4H-SiC (space group P63mc), Os on Si's site, 4H polytype, charge +1, spin 1/2, on the quasi-cubic site of Si, about Cs symmetry, nucleus: Si with 4 C at 1.88 to 1.90 Å, 3.15 Å from the atom with the most spin | DFT-HSE06 (remark: the isotropic part lacks core polarization) | ²⁹Si a_iso: 3.06 MHz | ²⁹Si anisotropic HFCC A_aniso (A∥ = A_iso + 2A_aniso): -0.36 MHz
Si-I, substitutional Zn complexed with substitutional S, charge +1, spin 1/2, about Cs symmetry, nucleus: Si with 4 Si at 2.35 to 2.36 Å, 3.81 Å from the atom with the most spin, mean of 2 alike, the higher in isotropic coupling's size of 2 such | PBEsol on HSE06 geometries (remark: probably depends on the cell's size; the isotropic part lacks core polarization) | ²⁹Si a_iso: -4.43 MHz | ²⁹Si anisotropic HFCC A_aniso (A∥ = A_iso + 2A_aniso): -2.43 MHz